DFT results

crystal & case & functional & lowest unoccupied eigenvalue of the final-state slab (E$_{vac}$ = 0, any gas-phase product removed) [eV] \\
\hline
α-cristobalite SiO2(101) with 4.9 single silanols per nm² & reaction O-Ta(OEt)4* + H2O → O-Ta(OH)(OEt)3* + EtOH (co-reactant's ligand exchange; following O-H* + Ta(OEt)5 → O-Ta(OEt)4* + EtOH; the grafted Ta is bonded to one O and one OH of the surface), 1.63 nm² cell & HSE06-D3(BJ)//r2SCAN+rVV10 & -1.19 \\